Computed values

Crystal  Space group  Case  Functional  Remark  WF [eV]
Sn2Ag2Ba3  -  slab cut parallel to the (001) plane, slab thickness of about 8 Å, indexed in the ordered cell, Sn atoms nearest the surface replaced with In  HSEsol  -  2.62
PuI3  Cmcm  nanosheet, layer count 2  rVV10+U  doubtful  5.96
CoIrTiGe  I-4m2  (100) face, d_slab = 5.8 Å  mBEEF  -  4.37
NiRuW2  -  slab cut parallel to the (100) plane, ~8 Å thick ({110} of the parent tetragonal lattice), outermost Ni replaced by Ir  DFT (r2SCAN)  -  4.89
Ag6Au8Pt  R-3  (0001) face, d_slab = 11.6 Å  DFT (r2SCAN)  -  4.92
Al2Cu3Au2  C2/m  (001) face, d_slab = 6.3 Å  r2SCAN+SOC  -  4.34
MgLaSn  I4/mmm  (100) surface, 9.1 Å film  HISS  -  3.49
NbMo4  Fmmm  (010) surface, 9.0 Å film  DFT (r2SCAN)  -  4.53
Sb4S2SeTe3  Cm  nanosheet, layer count 3  vdW-DF-C09  doubtful  6.00
Ti3Sc  -  slab cut parallel to the (001) plane, ~9 Å slab cut parallel to the {0001} planes of the hexagonal parent structure  DFT (PBEsol)  -  4.08
IrRh2Pt  P4/mmm  (110) surface, 3.8 Å film  DFT (PBEsol)  -  5.64
CrCu2Se4  -  Ga_Cu in a sheet, site fraction 1/8  DFT (PBEsol)  -  4.86
W2Nb5Ta  I4/mmm  (100) face, d_slab = 4.6 Å  DFT (PBEsol)  -  4.57
Cs2WBr6  Fm-3m  (111) surface, 12.2 Å film  BEEF-vdW  -  4.25
TaSe2  -  Se_Ta^{0} in a sheet, supercell size: 36 atoms  SCAN+rVV10  -  5.53
Ti2SiAsTe2  P-4m2  nanosheet, layer count 2  r2SCAN-L  -  4.72
Ru2Ta  I41/amd  (101) face, d_slab = 7.6 Å  hybrid DFT (HSE06)  -  4.38
InRh3  I4/mmm  (100) face, d_slab = 7.9 Å  HISS  -  4.86
Sb2SSeTe  -  Sn substituting for Sb (site 4 of 6) in a sheet, 1 in 18  DFT (PBEsol)  doubtful  5.31
Zn2ZrSb  I-4m2  (100) face, d_slab = 7.9 Å  DFT (PBEsol)  -  4.06
SnRhY2  P21/m  (100) face, d_slab = 11.6 Å  r2SCAN+SOC  -  3.83
UPtSn  P-62m  (10-10) surface, 6.3 Å film  PBEsol+D3(BJ)-ATM  -  3.39
Ga2Ni5Si  I4/mmm  (100) face, d_slab = 9.1 Å  hybrid DFT (HSE06)  -  4.81
InRu3Nb2  P4/mmm  (110) face, d_slab = 4.5 Å  HISS  -  4.60
AgCo2NiF8  -  (010) film, about 10 Å thick (on the ordered crystal's own axes), with Cl for the outermost F  DFT (r2SCAN)  -  6.58
SnInAg  R3m  (11-20) face, d_slab = 6.7 Å  DFT (PBEsol)  -  4.24
NbMn4P2  P42/mnm  (001) surface, 9.0 Å film  DFT (r2SCAN)  -  4.47
rocksalt PuSb  -  (001) face, d_slab = 9.2 Å  DFT (PBEsol)  -  4.02
Ir4LaGe6  -  slab cut parallel to the (001) plane, thickness t ≈ 9 Å (ordered-cell indices)  rev-vdW-DF2  -  4.71
Al2Nb3  P4/mbm  (100) face, d_slab = 17.4 Å  DFT (PBEsol)  -  4.28
GaRhSr2  R3m  (11-20) face, d_slab = 4.3 Å  DFT (PBEsol)  -  2.55
MoWTa4  P4/mmm  (110) face, d_slab = 4.5 Å  HSE12s+SOC  -  4.71